Calculated properties

| Crystal | Case | Functional | Remark | lg of the substrate-to-substrate uptake rate ratio, Mo(110) divided by Ta₂O₅, T = 150 °C | lg of the substrate-to-substrate uptake rate ratio, Mo(110) divided by Ta₂O₅, T = 250 °C | lg of the substrate-to-substrate uptake rate ratio, Mo(110) divided by Ta₂O₅, T = 350 °C |
|---|---|---|---|---|---|---|
| bare Mo(110) versus amorphous Ta2O5 with 4.7 OH per nm² | initial uptake of dicarbonyl(methylcyclopentadienyl)(nitrosyl)molybdenum with no inhibitor, precursor at 10 Pa | transition-state theory on r²SCAN+rVV10 (no better than guessing on published processes) | this method missed its lab check on sticking probabilities; first steps on ideal surfaces, not a film's selectivity; one patch of a glass that a learned potential made; the slab has a lower form; this approach missed its lab check on selectivity; uptake on Mo(110) may be too high; uptake on Ta2O5 may be too high | 5.0 | 5.2 | 5.2 |